Computed values

Calculations on a C vacancy near the interface of SiO2 on 4H-SiC(11-20) (on the 4H-SiC side, 5.3 Å from interface 2, site with 4 Si nearest neighbors) with HISS (remark: one site in one model; shallow levels aren't counted) yield an equilibrium charge state for EF = E_VBM of 4H-SiC of 2 e and an equilibrium charge state at EF = EC in 4H-SiC of -2 e.